DFT results

Q: What does r²SCAN give for Zr4Cu4AlGa3 (space group P-43m)?
A: The Poisson's ratio (Hill average) is 0.272, the longitudinal speed of sound in a polycrystal is 5.573 km/s, the transverse speed of sound in a polycrystal is 3.119 km/s and the elastic Debye temperature is 396.3 K.

Q: What does r²SCAN give for the (110) surface of Ti2CoPd (space group P4/mmm) (4.0 Å film) (remark: doubtful)?
A: The surface energy is 1.9 J/m².

Q: What does LDA give for the (101) face of PtSn4 (space group P4/nbm) (8.5 Å thin film)?
A: The density of states within about 0.2 eV of the Fermi level is 0.371 states/eV per atom.

Task: estimate the r²SCAN result for vanadium at the Ga position in InGaO3 II (on 1 of 6 sublattice sites).
Answer: substitution energy -0.7 eV

Q: What does r²SCAN give for the (100) face of Mn2Fe5Al (space group I4/mmm) (5.8 Å thin film) (remark: doubtful)?
A: The work function is 4.6 eV.

Task: estimate the HSE06+D3 result for a free-standing 2D crystal of SnWMoS6 (space group Cm) (2 ML).
Answer: electron affinity 4.9 eV

Q: What does mBEEF give for In2AlN2P (space group C2)?
A: The density of states within about 0.4 eV of the Fermi level is 0.074 states/eV per atom.

Q: What does HSE06+D3 give for a free-standing 2D crystal of Bi2S2Te (space group R-3m) (3 ML)?
A: The calculated band gap is 1.9 eV.

Task: estimate the HSE06 result for Cs2Cd2SPo2 (space group C2/m).
Answer: calculated widest gap near the Fermi level 1.833 eV and calculated gap between filled and empty levels 1.833 eV

Q: What does PBEsol give for Mg4CdHgSe6 (space group P1)?
A: The energy of formation is -0.9 eV per atom.

Task: estimate the HSE06 result for Sr4Zn2N2AsP (space group Pm) (remark: doubtful: it includes the strain energy of another functional's geometry).
Answer: energy of mixing from Sr2ZnNAs and Sr2ZnNP in the P21/m structure 1.730 meV/atom

Task: estimate the r²SCAN+rVV10 result for the (110) face of Mn2IrAl (space group F-43m) (4.1 Å thin film).
Answer: net moment 2.2 μB per atom